Computed values

## Al/Mo(211) (single adatom)
transition-state theory on r²SCAN+rVV10 results
remark: this method missed its lab check on barriers; the slab's magnetism may be an artefact
adatom hop rate per path along the second-easiest diffusion direction at 25 °C: 1.5e-19 s⁻¹
adatom hop rate per path along the second-easiest diffusion direction at 100 °C: 3.6e-13 s⁻¹
adatom hop rate per path along the second-easiest diffusion direction at 250 °C: 6.8e-06 s⁻¹
adatom hop rate per path along the second-easiest diffusion direction at 400 °C: 0.074 s⁻¹

## a single Zn adatom on bare wurtzite ZnO(10-10)
transition-state theory on PBEsol with r²SCAN+rVV10's prefactor results
remark: the same calculation in r2SCAN+rVV10 missed its lab check on barriers
adatom hop rate per path along the second-easiest diffusion direction at 25 °C: 37000 s⁻¹
adatom hop rate per path along the second-easiest diffusion direction at 100 °C: 1.6e+06 s⁻¹
adatom hop rate per path along the second-easiest diffusion direction at 250 °C: 1.2e+08 s⁻¹
adatom hop rate per path along the second-easiest diffusion direction at 400 °C: 1.3e+09 s⁻¹

## isolated Sb_ad on H:Si(100)-(2×1) (one Si–H bond per dimer atom)
transition-state theory on rev-vdW-DF2 with r²SCAN+rVV10's prefactor results
remark: the same calculation in r2SCAN+rVV10 missed its lab check on barriers
adatom hop rate per path along the second-easiest diffusion direction at 25 °C: 1.1e-18 s⁻¹
adatom hop rate per path along the second-easiest diffusion direction at 100 °C: 1.6e-12 s⁻¹
adatom hop rate per path along the second-easiest diffusion direction at 250 °C: 1.5e-05 s⁻¹
adatom hop rate per path along the second-easiest diffusion direction at 400 °C: 0.12 s⁻¹